| crystal | symmetry | method | net spin moment [μB/atom] |
|---|---|---|---|
| BaAu2SiSe4 | I222 | r2SCAN meta-GGA | 0.00 |
| Zn12GaAl3Sb8Te10 | P1 | r2SCAN+rVV10 | 0.00 |
| BaGe2Te5 | I-42d | r2SCAN+rVV10 | 0.00 |
| niobium telluride NbTe5 | Cmcm | vdW-DF-cx | 0.00 |
| ScRuGe | P-62m | r2SCAN meta-GGA | 0.00 |
| tantalum niobium carbide TaNbC | P3m1 | r2SCAN meta-GGA | 0.00 |
| Bi2SiTeO8 | P-1 | r2SCAN+rVV10 | 0.00 |
| Li-Ag compound LiAg3 | I4/mmm | r2SCAN meta-GGA | 0.00 |
| silver telluride AgTe2 | P-3m1 | r2SCAN+rVV10 | 0.00 |
| titanium tungsten oxide TiW3O8 | Pm | r2SCAN+U | 0.00 |
| MoBO4 | I41/amd | r2SCAN+U | 0.00 |
| calcium rhenium germanide CaRe2Ge2 | I4/mmm | r2SCAN meta-GGA | 0.00 |
| MgSi2P2Cl2 | R-3m | r2SCAN+rVV10 | 0.00 |
| NaSiC2 | F-43m | r2SCAN meta-GGA | 0.00 |
| silver zinc silicide Ag6ZnSi | P-6m2 | r2SCAN meta-GGA | 0.00 |
| KNaSnSi3As6 | C2/c | r2SCAN meta-GGA | 0.00 |
| Ca2Zn3Al5 | Ibam | r2SCAN meta-GGA | 0.00 |
| yttrium monoarsenide | P-6m2 | r2SCAN meta-GGA | 0.00 |
| carbon diselenide | Cmce | rev-vdW-DF2 | 0.00 |
| yttrium platinum oxide YPt3O6 | Cmmm | DFT (PBEsol) | 0.00 |
| CsRbGa2TaO5(AsO4) | P21 | r2SCAN meta-GGA | 0.00 |
| lanthanum rhenium oxide La3Re5O22 | R-3 | r2SCAN0 | 0.00 |
| Al2Ge | P-3m1 | optB86b-vdW | 0.00 |
| HfMnCo4Al2 | P4/mmm | r2SCAN meta-GGA | 0.63 |